Simulation summary

amorphous HfO2 with 6.7 F per nm², reaction HfI3* + F* + SiI4(g) → HfI4* + SiFI3(g) at a top Hf atom (originally bonded to 5 F and 1 O), 1.19 nm² cell
functional: HSE06-D3(BJ)//r²SCAN+rVV10
remark: not checked against measurements; a state may be metastable; one patch of a glass that a learned potential made; the surface is metastable, as it has a lower form
energy of reaction for ligand uptake: -0.45 eV

bare RuAl(110) surface, surface Al atom (bonded to 6 Ru and 4 Al, and to Ru of the adsorbate; level with the adsorbate-free surface's top heavy atom; one of 2 alike) beside reacted (benzene)(1,3-cyclohexadiene)ruthenium (split into C12H13Ru (on Al and Ru) and H (on Ru)), θ = 1.00 nm⁻²
functional: PBEsol ΔSCF on r²SCAN+rVV10 geometries
remark: its lab check passed, but had no case like this; other products may be lower
ΔBE(Al 2p3/2) vs. the substrate peak: 0.30 eV

SiOCH, modeled as methylated amorphous SiO₂ with 2.8 Si-CH₃ and 1.4 OH per nm², reaction O-H* + AlHMe2 → O-AlHMe* + CH4 (AlHMe2 = hydridodimethylaluminium), 1.45 nm² supercell, gas pressure 10 Pa
functional: transition-state theory on optB88-vdW//r²SCAN+rVV10
remark: r2SCAN+rVV10 missed its lab check on sticking probabilities; one patch of a glass that a learned potential made; the slab may have a lower form; with estimated vibrations
log10 of the first-order rate constant for reaction of the adsorbed species, in s⁻¹, at 250 °C: 8.5

bare Co(0001) versus amorphous HfO2 with 6.7 OH per nm², initial uptake of tetrakis(dimethylamido)hafnium after the inhibitor (dimethylamino)trimethylsilane (100 Pa; a layer with a one-molecule gap in each cell wherever it stays), precursor at 10 Pa
functional: transition-state theory on optB88-vdW//r²SCAN+rVV10 (no better than guessing on published processes)
remark: r2SCAN+rVV10 missed its lab check on sticking probabilities; first steps on ideal surfaces, not a film's selectivity; one patch of a glass that a learned potential made; the limits are for a further step that takes 1 s or no time; this approach missed its lab check on selectivity; uptake on Co(0001) may be too high; uptake on HfO2 is rough
lower limit of the common logarithm of the Co(0001)-to-HfO₂ uptake-rate ratio at 150 °C: -1.5
upper limit of the log10 uptake-rate ratio Co(0001)/HfO₂ at 150 °C: 0.0

Si-N cleavage reaction in the SiN_x wet etch by aqueous HCl (model cluster Si(NHSiH₃)₃-NH₂), associative mechanism, 3 additional explicit waters, preformed etchant complex at 1 mol/L
functional: LC-ωPBE-D3(BJ)/SMD//B3LYP-D4
remark: this method missed its lab check; the change with temperature is unreliable; ωB97M-V's Si-N barriers are far below those from measured etch rates
per-bond log10 TST rate (rate in s⁻¹) for 1 M preassociated etchant at T = 80 °C: 3.9

perovskite PbSnO3, stress-free, space group R3c, pseudocubic axes a ≤ b ≤ c
functional: GGA-PBEsol
remark: the same calculation in r2SCAN+rVV10 missed its lab check; the cell is polar, so this may be a frozen ferroelectric's response
polar soft-mode frequency ωSM along a: 64 1/cm
soft-mode frequency (E ∥ b): 63 1/cm
soft-mode wavenumber along c: 63 1/cm
Δε_soft/ε_ion along a: 0.26
soft-mode share of the b-axis lattice permittivity: 0.19
soft-mode share of the c-axis lattice permittivity: 0.19

amorphous Al2O3 with 7.2 OH per nm², inhibitor layer of trimethylamine (bound by NMe3 → NMe3*), 1.11 nm² cell
functional: rev-vdW-DF2//r²SCAN+rVV10
remark: r2SCAN+rVV10 missed its lab check on layers' densities and losses; another form might fill its gaps; one patch of a glass that a learned potential made; the slab has a lower form; this layer may not form
reaction energy per newly adsorbed molecule as the surface density rises from 0 to 0.9 molecules/nm²: -1.30 eV
reaction energy per newly adsorbed molecule as the surface density rises from 0.9 to 1.8 molecules/nm²: 0.24 eV

wurtzite-structure AlN containing 16.7 at.% zinc and 16.7 at.% zirconium relative to total cations, (0001) thin film under +3% biaxial strain, one quasirandom Al₃₂Zn₈Zr₈N₄₈ supercell
functional: GGA-PBEsol
remark: not checked against measurements
static dielectric constant perpendicular to c at fixed strain: 11.28
static dielectric tensor component ε33 at fixed strain: 17.16

dissociation of CH₃CHCH* into CH₃CCH* and H* on Si-terminated hexagonal MoSi₂(101̄1)
functional: r²SCAN+rVV10//rev-vdW-DF2
remark: the same calculation in rev-vdW-DF2 missed its lab check
energy barrier for the surface reaction from the adsorbed initial state: 0.82 eV

Ag in place of one Si atom 4.4 Å below the Co/Si-terminated CoSi(100) surface
functional: rev-vdW-DF2
remark: this method missed its lab check on pure metals; the clean slab may be magnetic
substitution energy E_sub (Ag on the Si site, elemental solid reference states): 3.03 eV

gaseous SiMe2(OMe), name: methoxodimethylsilicon
functional: ωB97M-V without VV10//ωB97X-D3(BJ)
net dipole moment: 1.01 D

one Ni atom on free-standing pristine monolayer h-BN, at 2% biaxial tension, at the transition state for passing through
functional: r²SCAN+rVV10
deformation energy of the sheet: 8.33 eV

cubic yttria (space group Ia3̄), vacant Y site (VY), charge +1, spin 1, on the Y site with 6 O at a mean 2.28 Å, about C1 symmetry, nucleus: O with 3 Y at 2.28 to 2.40 Å, with the most spin
functional: r²SCAN on HSE06 geometries
remark: the state is in doubt
e²qQ/h for ¹⁷O: -14.3 MHz
atomic spin population (Voronoi partitioning): 0.781 electrons

BH₃/Ge(100)-p(2×2), clean surface with buckled dimers, molecular adsorption, coverage 0.78 nm⁻²
functional: rev-vdW-DF2//r²SCAN+rVV10
remark: the same calculation in r2SCAN+rVV10 missed its lab check; counts from the monomer, though the vapour can be largely dimers
binding energy to the surface (negative if bound): -1.19 eV

H_i point defect near the interface of a-ZrO₂ on a-Al₂O₃, depth of 3.3 Å in amorphous ZrO₂ from interface 1, 1 O neighbor(s) in charge state +1, 2 Zr neighbor(s) in charge state -1
functional: TASK
remark: one site in one model; the same calculation in HSE06 missed its lab check
defect effective U parameter centered on charge state 0: -4.06 eV

gaseous Pt(CO)4, name: tetracarbonylplatinum
functional: PBE0-D3(BJ)//ωB97X-D3(BJ)
first adiabatic ionization energy: 8.35 eV